1. cubic molybdenum [Im-3m], substitutional-interstitial Si-H pair (Si on the Mo site), separated by 2.89 Å, 2 host atoms adjacent to both, 4 Mo around H, 108-site supercell: RPBE on rescaled r2SCAN geometries (remark: not checked against measurements) binding energy E_b (positive values indicate an attractive interaction) 0.039 eV